At the r²SCAN+rVV10 level, the (011) surface of Rh2SnAs (space group P21/m) shows a workfunction of 4.73 eV.
At the r2SCAN meta-GGA level, the (100) surface of Ru3Nb5O16 (space group P-421m) shows a workfunction of 5.62 eV.